Task: estimate the DFT-r2SCAN result for ordered Hf0.25Zr0.25Ti0.5O2 in Imm2.
Answer: unit-cell edge length a 6.675 angstrom, b-axis length 6.693 angstrom and c 6.199 angstrom

Q: What does DFT-PBEsol give for a (110) film of InP (about 10 Å thick)?
A: The electron affinity is 4.19 eV.

Task: estimate the DFT (LDA) result for the (010) facet of ordered Cs0.2K0.8 in C2/m (14.7 Å film) (remark: doubtful).
Answer: N(EF) 0.790 states/eV per atom

Task: estimate the MACE-MPA-0 (machine-learned potential) result for Ta2Sc5LuO14 in C2.
Answer: transverse acoustic velocity vT in polycrystalline form 3.632 km s⁻¹ and Debye temperature derived from elastic moduli 525.1 K

Q: What does DFT-PBE give for a S-on-Cl substitution (S_Cl) (next to 1 Cd and 1 Pb) in CdPbCs2Cl6 in P4/mmm (1 in 24) (remark: doubtful: the moment doesn't fit the electron count, so bands are partly filled on this k-mesh)?
A: The total spin magnetic moment of the cell is 0.750 μB and the maximum spin magnetic moment on a single atom is 0.371 μB.

Task: estimate the DFT-PBE result for ilmenite-type NiMnO3 in R-3 (remark: not the ground state; doubtful).
Answer: maximum spin magnetic moment on a single atom 2.588 μB
Experiment gives NiMnO3 (R-3) an ordered moment of 2.2 μB (for Mn, neutron diffraction).

Q: What does DFT-r2SCAN give for ordered In0.5Al0.25Ga0.25P0.75As0.25 in Cm?
A: The E_form is -0.48 eV per atom.

Task: estimate the PBE+D3(BJ) result for the (11-20) facet of Ga2BAs3 in P3m1 (5.8 Å film).
Answer: E_vac − E_VBM 5.00 eV